Simulation summary

Formula; Symmetry; Method; Remark; Result
MgSc2Sn2; P4/mbm; SevenNet-l3i5 (machine-learned potential); -; "modulus of rigidity (Hill average) 27.37 GPa; aggregate Young's modulus Y (VRH) 71.19 GPa; elastic modulus C11 88.68 GPa; elastic modulus C12 45.07 GPa; elastic modulus C13 45.27 GPa; elastic modulus C33 86.04 GPa"
RuGaF₆; #148; HSE06 hybrid DFT; -; "modulus of rigidity (Hill average) 37.99 GPa; aggregate Young's modulus Y (VRH) 86.00 GPa; elastic modulus C11 79.54 GPa; elastic modulus C12 -9.88 GPa; elastic modulus C13 35.72 GPa; elastic modulus C33 105.0 GPa"
Ag₂ZnSiSe₂Te₂; #5; MACE-MPA-0 (machine-learned potential); -; "modulus of rigidity (Hill average) 13.21 GPa; aggregate Young's modulus Y (VRH) 35.85 GPa; VRH Poisson's ratio 0.357; polycrystalline longitudinal elastic wave velocity v_l 3.323 km s⁻¹; polycrystalline transverse sound velocity 1.567 km s⁻¹; θ_D^el 173.2 K"
Ti₃N₄; #62; MACE-MPA-0 (machine-learned potential); -; "modulus of rigidity (Hill average) 111.9 GPa; aggregate Young's modulus Y (VRH) 286.5 GPa; VRH Poisson's ratio 0.280; polycrystalline longitudinal elastic wave velocity v_l 8.819 km s⁻¹; polycrystalline transverse sound velocity 4.876 km s⁻¹; θ_D^el 749.3 K"
Au₂CuSb; #123; PET-MAD-S 1.6 (machine-learned potential); -; "modulus of rigidity (Hill average) 11.35 GPa; aggregate Young's modulus Y (VRH) 32.90 GPa; elastic modulus C11 126.8 GPa; elastic modulus C12 108.8 GPa; elastic modulus C13 103.8 GPa; elastic modulus C33 106.5 GPa"
CoMn7; Fm-3m; SevenNet-0 (machine-learned potential); not the ground state; "modulus of rigidity (Hill average) 53.83 GPa; aggregate Young's modulus Y (VRH) 151.1 GPa; elastic modulus C11 289.7 GPa; elastic modulus C12 247.2 GPa; elastic modulus C44 98.35 GPa; VRH Poisson's ratio 0.404"
ZrMo₂SiC₄; #156; PET-OMAD-S (machine-learned potential); -; "modulus of rigidity (Hill average) 77.92 GPa; aggregate Young's modulus Y (VRH) 206.2 GPa; elastic modulus C11 347.1 GPa; elastic modulus C12 199.6 GPa; elastic modulus C13 112.9 GPa; elastic modulus C33 256.3 GPa"
ZrSn3S7Se; R3m; MACE-MPA-0 (machine-learned potential); -; "modulus of rigidity (Hill average) 21.91 GPa; aggregate Young's modulus Y (VRH) 54.43 GPa; elastic modulus C11 71.79 GPa; elastic modulus C12 21.84 GPa; elastic modulus C13 14.94 GPa; elastic modulus C33 69.82 GPa"
MoPd₇; #187; SevenNet-l3i5 (machine-learned potential); -; "modulus of rigidity (Hill average) 46.70 GPa; aggregate Young's modulus Y (VRH) 128.6 GPa; elastic modulus C11 240.1 GPa; elastic modulus C12 153.6 GPa; elastic modulus C13 126.9 GPa; elastic modulus C33 279.7 GPa"
GaAl4BAs6; P3m1; r2SCAN meta-GGA; -; "modulus of rigidity (Hill average) 47.66 GPa; aggregate Young's modulus Y (VRH) 119.2 GPa; elastic modulus C11 145.0 GPa; elastic modulus C12 48.59 GPa; elastic modulus C13 39.54 GPa"
TaMn4Au; F-43m; MACE-MPA-0 (machine-learned potential); -; "modulus of rigidity (Hill average) 77.44 GPa; aggregate Young's modulus Y (VRH) 203.0 GPa; elastic modulus C11 279.9 GPa; elastic modulus C12 127.7 GPa; elastic modulus C44 78.34 GPa; VRH Poisson's ratio 0.310"
V₂Mn₃CoSn₂; #160; r2SCAN meta-GGA; -; "modulus of rigidity (Hill average) 112.1 GPa; aggregate Young's modulus Y (VRH) 286.8 GPa; elastic modulus C11 368.1 GPa; elastic modulus C12 142.8 GPa; elastic modulus C13 138.8 GPa; elastic modulus C33 372.5 GPa"
Zr₄Co; #72; MACE-MPA-0 (machine-learned potential); -; "modulus of rigidity (Hill average) 22.59 GPa; aggregate Young's modulus Y (VRH) 62.94 GPa; VRH Poisson's ratio 0.393; polycrystalline longitudinal elastic wave velocity v_l 4.322 km s⁻¹; polycrystalline transverse sound velocity 1.815 km s⁻¹; θ_D^el 223.2 K"
Cu2AlIn5P4S4; I-42m; MACE-MPA-0 (machine-learned potential); -; "modulus of rigidity (Hill average) 27.75 GPa; aggregate Young's modulus Y (VRH) 73.28 GPa; elastic modulus C11 95.50 GPa; elastic modulus C12 59.56 GPa; elastic modulus C13 56.09 GPa; elastic modulus C33 80.98 GPa"
Hf₃CdC; #63; PET-OMat-S (machine-learned potential); -; "modulus of rigidity (Hill average) 67.99 GPa; aggregate Young's modulus Y (VRH) 172.7 GPa; VRH Poisson's ratio 0.270; polycrystalline longitudinal elastic wave velocity v_l 4.245 km s⁻¹; polycrystalline transverse sound velocity 2.383 km s⁻¹; θ_D^el 299.6 K"
YLu₂Au₃; #123; PET-OMAD-S (machine-learned potential); -; "modulus of rigidity (Hill average) 33.79 GPa; aggregate Young's modulus Y (VRH) 90.52 GPa; elastic modulus C11 133.6 GPa; elastic modulus C12 73.56 GPa; elastic modulus C13 73.73 GPa; elastic modulus C33 136.2 GPa"
Hf₃PdCoNiAl₃; #174; PET-OMat-S (machine-learned potential); -; "modulus of rigidity (Hill average) 62.22 GPa; aggregate Young's modulus Y (VRH) 162.2 GPa; elastic modulus C11 209.8 GPa; elastic modulus C12 84.48 GPa; elastic modulus C13 119.0 GPa; elastic modulus C33 172.2 GPa"
Co₅AgCu; #107; EAM (force field); -; "modulus of rigidity (Hill average) 49.97 GPa; aggregate Young's modulus Y (VRH) 134.6 GPa; elastic modulus C11 224.4 GPa; elastic modulus C12 80.33 GPa; elastic modulus C13 134.0 GPa; elastic modulus C33 168.5 GPa"
TiNbV₂N₄; #123; PET-OMat-S (machine-learned potential); -; "modulus of rigidity (Hill average) 139.6 GPa; aggregate Young's modulus Y (VRH) 358.6 GPa; elastic modulus C11 456.7 GPa; elastic modulus C12 245.7 GPa; elastic modulus C13 128.0 GPa; elastic modulus C33 585.4 GPa"
SmAgGe; #36; PET-OMat-S (machine-learned potential); -; "modulus of rigidity (Hill average) 41.57 GPa; aggregate Young's modulus Y (VRH) 105.0 GPa; maximum zone-centre vibrational frequency of the computational cell 192.1 cm-1; VRH Poisson's ratio 0.263; polycrystalline longitudinal elastic wave velocity v_l 3.973 km s⁻¹; polycrystalline transverse sound velocity 2.252 km s⁻¹"
CoNi₃; #129; EAM (force field); -; "modulus of rigidity (Hill average) 79.73 GPa; aggregate Young's modulus Y (VRH) 208.4 GPa; elastic modulus C11 313.7 GPa; elastic modulus C12 75.83 GPa; elastic modulus C13 150.0 GPa; elastic modulus C33 237.2 GPa"
InGa3BSb5; R3m; PET-MAD-S 1.6 (machine-learned potential); -; "modulus of rigidity (Hill average) 30.51 GPa; aggregate Young's modulus Y (VRH) 76.58 GPa; elastic modulus C11 92.63 GPa; elastic modulus C12 29.66 GPa; elastic modulus C13 27.54 GPa; elastic modulus C33 116.2 GPa"
CrPt6In; P4/mmm; MACE-MPA-0 (machine-learned potential); -; "modulus of rigidity (Hill average) 71.85 GPa; aggregate Young's modulus Y (VRH) 193.6 GPa; elastic modulus C11 285.7 GPa; elastic modulus C12 170.7 GPa; elastic modulus C13 176.6 GPa; elastic modulus C33 281.1 GPa"
InRu₂P; #63; MACE-MPA-0 (machine-learned potential); doubtful: it relaxed to a cell whose proportions differ from the given one's by over 8%; "modulus of rigidity (Hill average) 42.53 GPa; aggregate Young's modulus Y (VRH) 115.3 GPa; VRH Poisson's ratio 0.356; polycrystalline longitudinal elastic wave velocity v_l 4.488 km s⁻¹; polycrystalline transverse sound velocity 2.122 km s⁻¹; θ_D^el 286.4 K"